Simulation summary

At the r²SCAN level, a Zn atom (bonded to 4 O at 1.93 to 2.04 Å) in amorphous In-Zn oxide (In:Zn = 1:3) (defect-free, quenched sample 1) (remark: such values missed their lab check; a learned potential made the glass) shows an electric quadrupole interaction constant C_Q(⁶⁷Zn) of 23.1 MHz and an electric field gradient asymmetry parameter of 0.65.
At the LAK on r2SCAN geometries level, a Zn atom (bonded to 4 O; 2.59 Å from the defect) at an O vacancy (charge 0; the missing O was bonded to 2 In and 2 Zn; nearest metals Zn at 1.7 Å, In at 1.8 Å, In at 2.5 Å, Zn at 2.6 Å and Zn at 3.5 Å) in amorphous phase of In-Ga-Zn-O with 1:1:2 cation stoichiometry (remark: such values missed their lab check; a learned potential made the glass) shows an electric quadrupole interaction constant C_Q(⁶⁷Zn) of 22.7 MHz.
At the HSE06 on r2SCAN geometries level, a Zn atom (bonded to 4 O at 1.91 to 1.95 Å) in amorphous InGaZnO4 cooled from the melt at 270 K/ps (quenched sample no. 3, free of defects) (remark: such values missed their lab check; a learned potential made the glass) shows an electric quadrupole interaction constant C_Q(⁶⁷Zn) of 13.0 MHz.
At the HSE06 on r2SCAN geometries level, a Zn atom (bonded to 4 O at 1.88 to 1.99 Å) in amorphous phase of In-Ga-Zn-O with 1:1:4 cation stoichiometry (quenched sample no. 4, free of defects) (remark: such values missed their lab check; a learned potential made the glass) shows an electric quadrupole interaction constant C_Q(⁶⁷Zn) of 14.6 MHz.
At the HSE06 on r2SCAN geometries level, a Zn atom (bonded to 4 O; 3.87 Å from the defect) at interstitial H (charge -1; as H on metal; nearest metals Zn at 1.7 Å, In at 2.0 Å, Ga at 2.5 Å, Zn at 3.0 Å and In at 3.1 Å) in amorphous phase of In-Ga-Zn-O with 4:2:3 cation stoichiometry (remark: such values missed their lab check; a learned potential made the glass; usually not the lowest form at this charge; includes a lasting rearrangement of the glass) shows an electric quadrupole interaction constant C_Q(⁶⁷Zn) of 22.5 MHz.
At the r²SCAN level, a Zn atom (neighbours O at 1.83, 1.90 and 1.92 Å; nearest metal Zn at 2.83 Å; 2.49 Å from the defect) at an O vacancy (charge +2; the missing O was bonded to 2 In and 2 Zn; nearest metals Zn at 1.9 Å, In at 2.2 Å, In at 2.3 Å, Zn at 2.5 Å and In at 3.6 Å) in amorphous phase of In-Ga-Zn-O with 3:1:2 cation stoichiometry (remark: such values missed their lab check; a learned potential made the glass) shows an electric quadrupole interaction constant C_Q(⁶⁷Zn) of 51.3 MHz and an electric field gradient asymmetry parameter of 0.48.
At the LAK on r2SCAN geometries level, a Zn atom (bonded to 3 O; 3.74 Å from the defect) at interstitial H (charge -1; as H on metal; nearest metals Ga at 1.7 Å, Zn at 1.8 Å, Ga at 2.2 Å, Ga at 2.6 Å and In at 3.5 Å) in amorphous phase of In-Ga-Zn-O with 1:3:6 cation stoichiometry (remark: such values missed their lab check; a learned potential made the glass; usually not the lowest form at this charge) shows an electric quadrupole interaction constant C_Q(⁶⁷Zn) of 59.6 MHz.
According to r²SCAN, a Zn atom (bonded to 5 O; 3.44 Å from the defect) at interstitial H (charge -1; as H on metal; nearest metals Zn at 1.6 Å, Ga at 2.6 Å, Zn at 2.6 Å, Zn at 3.0 Å and Ga at 3.1 Å) in amorphous ternary oxide containing gallium and zinc in a mole ratio of 1 to 1 (remark: such values missed their lab check; a learned potential made the glass; usually not the lowest form at this charge) has an electric quadrupole interaction constant C_Q(⁶⁷Zn) of 16.6 MHz and an electric field gradient asymmetry parameter of 0.79.
At the HSE06 on r2SCAN geometries level, a Zn atom (bonded to 5 O; 3.96 Å from the defect) at an O vacancy holding one H (charge -1; as H on metal; the missing O was bonded to 2 In and 2 Zn; nearest metals Zn at 2.0 Å, Zn at 2.1 Å, In at 2.1 Å, In at 2.3 Å and In at 3.7 Å) in amorphous phase of In-Ga-Zn-O with 5:1:6 cation stoichiometry (remark: such values missed their lab check; a learned potential made the glass; metals trap two of the electrons, and in HSE06 such forms are almost never as stable as charge +1; includes a lasting rearrangement of the glass; the sign means little, as η is near 1) shows an electric quadrupole interaction constant C_Q(⁶⁷Zn) of -26.7 MHz.
According to HSE06 on r2SCAN geometries, a Zn atom (bonded to 4 O; 3.08 Å from the defect) at interstitial H (charge -1; as H on metal; nearest metals In at 1.8 Å, Zn at 2.3 Å, Zn at 2.7 Å, Zn at 2.9 Å and Zn at 3.0 Å) in amorphous ternary oxide containing indium and zinc in a mole ratio of 1 to 1 (remark: such values missed their lab check; a learned potential made the glass; usually not the lowest form at this charge; includes a lasting rearrangement of the glass) has an electric quadrupole interaction constant C_Q(⁶⁷Zn) of -26.3 MHz.
According to r²SCAN, a Zn atom (bonded to 4 O at 1.92 to 2.06 Å) (the higher in coupling of 2 such) in amorphous In-Ga-Zn oxide (In:Ga:Zn = 1:3:2) (defect-free, quenched sample 3) (remark: such values missed their lab check; a learned potential made the glass) has an electric quadrupole interaction constant C_Q(⁶⁷Zn) of 32.6 MHz and an electric field gradient asymmetry parameter of 0.32.
At the HSE06 on r2SCAN geometries level, a Zn atom (neighbours O at 1.93, 1.96, 2.00 and 2.09 Å; nearest metal In at 2.90 Å; 2.22 Å from the defect) at an O vacancy (charge +2; the missing O was bonded to 2 In and 2 Zn; nearest metals Zn at 2.2 Å, Zn at 2.7 Å, In at 2.9 Å, Ga at 3.1 Å and Ga at 3.1 Å) in amorphous phase of In-Ga-Zn-O with 3:1:1 cation stoichiometry (remark: such values missed their lab check; a learned potential made the glass) shows an electric quadrupole interaction constant C_Q(⁶⁷Zn) of 51.5 MHz and an electric field gradient asymmetry parameter of 0.27.